Simulation summary

According to DFT-r2SCAN, Al at a Ru site of the [1-10] Σ9 (221) symmetric tilt grain boundary in RuAl with the CsCl structure (1 antisite/0.80 nm²) (remark: not checked against measurements) has a Rice-Wang change in the work of separation per antisite atom (negative if embrittling) (antisite atom at its most stable site on either fracture surface) of -0.86 eV, a change in the work of separation per area (antisite atom at its most stable site on either fracture surface) of -0.17 J/m² and a free-surface segregation energy from a substitutional site in bulk RuAl (negative if bound) (antisite atom at its most stable site on either fracture surface) of -1.68 eV.

At the DFT-PBEsol level, Co on the Si site at the coincidence interface between B20 CoSi(001) and Ti-terminated TiN(111) (one antisite atom per 1.15 nm², 6:15 coincidence of surface cells, 0° rotation, TiN strained by 1.5% and -2.4%) (remark: the same calculation in r2SCAN missed its lab check; an idealized interface, with no sites tried inside the TiN; the interface was relaxed in a higher electronic state; the conductor would break within itself first) shows a Rice-Wang change in the work of separation per antisite atom (negative if embrittling) (antisite atom on the CoSi fracture surface) of 0.61 eV.

According to RPBE, Ti-site Si at the (131) twin boundary in the C54 phase of TiSi2 (one antisite atom per 0.73 nm², with a the shortest axis and c the longest) (remark: not checked against measurements) has a Rice-Wang change in the work of separation per antisite atom (negative if embrittling) (antisite atom left where the cleavage finds it) of -0.47 eV.

According to RPBE, Al substituting for Sc at the coincidence interface of Al3Sc(111) with Ta-terminated WC-type TaN(0001) (one antisite atom per 0.87 nm², matched at 1:4 surface cells, rotated by 0°, TaN strained by -1.6% and -1.6%) (remark: the same calculation in r2SCAN missed its lab check; an idealized interface, with no sites tried inside the TaN; the conductor would break within itself first) has a Rice-Wang change in the work of separation per antisite atom (negative if embrittling) (antisite atom on the TaN fracture surface) of 0.58 eV.